First-principles data

Within r2SCAN meta-GGA, the (100) surface of SiSe (P2<sub>1</sub>/c) is found to have a valence band maximum below the vacuum level of 4.87 eV.

Within anisotropic Eliashberg theory in r2SCAN, La<sub>4</sub>Pb<sub>2</sub>ICl<sub>2</sub> (P-3m1) is found to have an anisotropic Migdal–Eliashberg critical temperature T<sub>c</sub> calculated with r²SCAN of 0.0 K.

Within r2SCAN meta-GGA, Hf3ZrN2 (C2/m) is found to have a bulk resistivity at room temperature of 60.7 micro-ohm cm.

Within r2SCAN+rVV10, CuY<sub>5</sub>Te<sub>4</sub> (I4/m) is found to have a thermal-conductivity-weighted median phonon mean free path at 300 K from r2SCAN BTE calculations of 28.1 nm and a four-phonon (4ph) share of scattering among the phonons responsible for heat transport at 300 K from the Peierls–Boltzmann equation in r2SCAN of 13.0 %.

Within r2SCAN meta-GGA, the (21-31) surface of Ga<sub>2</sub>Mg<sub>3</sub>La (P6/mmm) is found to have a surface energy σ of 0.89 J/m2.

SrAgAs (P63/mmc) was studied in r2SCAN with the gap of HSE06, with independent particles, where its film extinction coefficient at 248 nm equals 1.93 and its index of refraction of the film at 248 nm equals 1.92.

Within r2SCAN+rVV10, hexagonal La2O2S (P-3m1) is found to have a mass per unit volume of 5.77 g cm⁻³, an energy relative to the most stable decomposition products of -117 meV atom⁻¹ and a cohesion energy of 6.95 eV atom⁻¹. When La2O2S (P-3m1) is measured, the density is 5.75 g/cm³ (hexagonal).

Cu<sub>5</sub>S<sub>4</sub> (I-42m) was studied in r2SCAN+rVV10, where its photon-energy span of the optically clear window above the lowest-lying plasmon mode equals 0.26 eV, its width of the photon-energy interval showing hyperbolic behaviour equals 0.00 eV, its C*<sub>ab</sub> equals 58, its L* value equals 49, its a* equals 58 and its CIELAB yellow-blue coordinate b* equals -1.

Rh5Cu (P-3m1) was studied in vdW-DF-cx, where its total magnetic moment per atom equals 0.00 μB per atom.

Within r2SCAN meta-GGA, Al<sub>4</sub>RhNi<sub>3</sub> (P4/mmm) is found to have a shear modulus μ of 96 GPa and a Young's modulus of 246 GPa.

Ag6(TeO6)(O2) (P-1) was studied in r2SCAN+rVV10, where its bulk modulus equals 63 GPa.

orthorhombic RuTe<sub>2</sub> was studied in r2SCANh, where its high-frequency dielectric constant equals 15.38, its lowest zone-center optical phonon frequency equals 109 cm⁻¹ and its top of the phonon spectrum at Γ with the LO–TO correction applied equals 276 cm⁻¹.